First-principles data

r²SCAN molecular dynamics gives the recoil ejection of SiCl from the surface of (100) silicon substrate, originally bare with buckled dimers in a p(2×2) pattern, that has taken up 3.4 × 10¹⁴ Cl atoms cm⁻² (single trajectory, recoil energy 9.252 eV, whole SiCl group kicked along the outward surface normal, 3 Si–Si bonds to the surface, group's Si atom 1.94 Å below the topmost atom, 1.18 nm² cell, 0 K) a rise of the SiCl (at 119.84 fs) of 3.50 Å and a rise of the SiCl (at 157.23 fs) of 4.04 Å.
ωB97M-V/SMD//B3LYP-D4 predicts that the first transition state in the aqueous cleavage of the Si-O bond of SiF3-OAs(OH)2 (a cluster model of arsenic-doped oxide) by HF with H3O⁺ (3 further explicit waters, etchant at 1 mol/L, its parts already together, associative path; at this point: Si-F forms and H transfer) has a Si-O Wiberg bond order (bond to the leaving group) of 0.80, an intrinsic atomic orbital charge on the central Si of 2.07 e, an intrinsic atomic orbital charge on the leaving O of -0.96 e and a Si-F Wiberg bond order (forming bond) of 0.15.
ωB97X-D3(BJ) predicts that gaseous SbMe2(NCO)⁺ (doublet, cation of: (isocyanato)dimethylantimony) has a Hirshfeld charge on the Sb atom of 0.78 e, a Hirshfeld charge on each methyl ligand of 0.14 e, a Hirshfeld charge on the isocyanato ligand of -0.06 e, a Hirshfeld spin population on the Sb atom of 0.59, a Hirshfeld spin population on each methyl ligand of 0.12 and a Hirshfeld spin population on the isocyanato ligand of 0.15.
r²SCAN+rVV10//rev-vdW-DF2 predicts that adsorbed SiF(CH₃)₂ on W(110) (remark: the same calculation in rev-vdW-DF2 missed its lab check) has a formation energy (against CH4(g), SiH4(g), HF(g) and H2(g)) of -2.37 eV.